Simulation summary

Zn at the Σ5 (310)[001] symmetric tilt grain boundary in bcc Mo, most stable site, one solute atom per 0.78 nm² by r2SCAN meta-GGA -> d_min(Zn-Mo) at the Zn solute 2.57 angstrom, Bader charge on the Zn solute atom -0.25 e, Zn solute Voronoi volume 16.4 Å^3